Calculated properties

## encounter complex of ScBr$_3$ and CH$_3$CH(CH$_3$)OH in the gas-phase protolysis yielding Sc(CH$_3$CH(CH$_3$)O)Br$_2$ and HBr, singlet
ωB97X-D3(BJ) results
scandium–bromine distance for the bond that the reaction cleaves: 2.45 Å
Sc-Br Mayer bond order (bond broken by the reaction): 1.02
hydrogen–oxygen distance for the bond that the reaction cleaves: 0.97 Å
H-O Mayer bond order (bond broken by the reaction): 0.93
d(Sc–O) for the bond formed by the reaction: 2.12 Å
Mayer bond index of the Sc-O bond that the reaction creates: 0.37

## ScBr$_3$ + CH$_3$C(O)OH → Sc(CH$_3$C(O)O)Br$_2$ + HBr (protonolysis, gas phase)
ωB97X-D3(BJ) results
d(Sc-Br) for the reacting bond of reactant 1: 2.41 Å
MBO of the reacting Sc–Br bond in reactant 1: 1.12
Hirshfeld charge of Sc in the first reactant: 0.59 e
reacting H-O bond distance in reactant 2: 0.97 Å
BO_Mayer(H–O) of the reacting bond in reactant 2: 0.95

## gas-phase reaction between ScBr$_3$ and GeH$_3$ yielding ScBr$_2$ and GeH$_3$Br by abstraction
ωB97X-D3(BJ) results
d(Sc-Br) for the reacting bond of reactant 1: 2.41 Å
MBO of the reacting Sc–Br bond in reactant 1: 1.12
Hirshfeld charge of Sc in the first reactant: 0.59 e

## protonolysis reaction ScBr$_3$(g) + H$_2$O$_2$(g) → Sc(OOH)Br$_2$(g) + HBr(g)
ωB97X-D3(BJ) results
d(Sc-Br) for the reacting bond of reactant 1: 2.41 Å
MBO of the reacting Sc–Br bond in reactant 1: 1.12
Hirshfeld charge of Sc in the first reactant: 0.59 e
reacting H-O bond distance in reactant 2: 0.97 Å
BO_Mayer(H–O) of the reacting bond in reactant 2: 0.98